Within r2SCAN, against HSE06's band edges, the point defect Cu_i in BiLaO3 (space group R3c, no. 161) is found to have a position of the defect's donor level below E_CBM of 1.59 eV, an acceptor ionization energy of 2.80 eV and an energy separation between the deepest defect level and the nearest band edge of 1.59 eV.